First-principles data

[r2SCAN meta-GGA] Tm8CoIn3 [No. 186]: incompressibility = 60 GPa
[r2SCAN meta-GGA] Ni3Sb2S2 [No. 199]: incompressibility = 81 GPa